First-principles data

At the rev-vdW-DF2//r2SCAN+rVV10 level, trimethylaluminium adsorbed on methyl-terminated amorphous SiO$_2$ with residual OH (2.8 Si-CH$_3$ and 1.4 OH per nm²), a model of SiOCH (surface cell area 1.45 nm²) (remark: not checked against measurements; one patch of a glass that a learned potential made; the slab may have a lower form) shows a molecular adsorption energy (negative if bound) of -0.86 eV.
At the rev-vdW-DF2//r2SCAN+rVV10 level, HfCl4 adsorbed on a full inhibitor layer of benzaldehyde (bound by benzaldehyde → C7H5O* + ½ H2; 2.0 per nm²) on clean tungsten (110) surface (surface cell area 1.48 nm²) (remark: not checked against measurements; the inhibitors move aside, over an unknown barrier) shows a molecular adsorption energy (negative if bound) of -1.23 eV.
At the r2SCAN+rVV10 level, MoCl5 adsorbed on a full inhibitor layer of ethanol (bound by EtOH → C2H5O* + ½ H2; 5.7 per nm²), less one molecule per cell, on clean ruthenium (0001) surface (surface cell area 1.57 nm²) (remark: not checked against measurements; the inhibitors move aside, over an unknown barrier) shows a molecular adsorption energy (negative if bound) of -4.93 eV.
At the optB88-vdW//r2SCAN+rVV10 level, tetrakis(dimethylamido)hafnium adsorbed on a full inhibitor layer of acetylacetone (enol) (bound by Hacac + NH2* → C5H7O2* + NH3; 3.4 per nm²) on amorphous Si3N4 with 4.3 NH2 and 4.3 NH per nm² (1.16 nm² cell) (remark: not checked against measurements; one patch of a glass that a learned potential made; the slab has a lower form) shows a molecular adsorption energy (negative if bound) of -1.17 eV.
According to rev-vdW-DF2//r2SCAN+rVV10, methanesulfonic acid adsorbed on a-HfO$_2$ (6.7 OH/nm²) (surface cell area 1.19 nm²) (remark: not checked against measurements; one patch of a glass that a learned potential made) has a molecular adsorption energy (negative if bound) of -1.04 eV.
At the ωB97M-V//r2SCAN+rVV10 level, tetrakis(dimethylamido)hafnium adsorbed on a full inhibitor layer of ethanol (bound by EtOH + OH* → C2H5O* + H2O; 4.5 per nm²), less one molecule per cell, on monoclinic ZrO$_2$($\bar{1}$11), hydroxylated (4.5 bridging OH per nm²) (surface cell area 1.33 nm²) (remark: not checked against measurements; includes a rearrangement of the surface) shows a molecular adsorption energy (negative if bound) of -1.29 eV.
At the optB88-vdW//r2SCAN+rVV10 level, (3-aminopropyl)triethoxysilane adsorbed on bare TiN(100) (1.16 nm² cell) (remark: not checked against measurements; crowded by its periodic images) shows a molecular adsorption energy (negative if bound) of -2.80 eV.
According to r2SCAN+rVV10, bis(cyclopentadienyl)dihydridomolybdenum adsorbed on a full inhibitor layer of bis(dimethylamino)dimethylsilane (bound by SiMe2(NMe2)2 + H* → SiC4H12N* + C2H7N; 1.8 per nm²) on a-Al$_2$O$_3$ (7.2 OH/nm²) (surface cell area 1.11 nm²) (remark: not checked against measurements; one patch of a glass that a learned potential made; the slab has a lower form) has a molecular adsorption energy (negative if bound) of -0.59 eV.
According to r2SCAN+rVV10, 1,2,4-triazole adsorbed on clean copper (111) surface (surface cell area 0.88 nm²) has a molecular adsorption energy (negative if bound) of -0.95 eV.
At the optB88-vdW//r2SCAN+rVV10 level, Mo(CO)6 adsorbed on a full inhibitor layer of butylamine (bound by BuNH2 → C4H10N* + ½ H2; 5.9 per nm²), less one molecule per cell, on clean molybdenum (110) surface (surface cell area 1.54 nm²) (remark: not checked against measurements; it binds more strongly between the inhibitors; its electronic state is in doubt) shows a molecular adsorption energy (negative if bound) of -0.66 eV.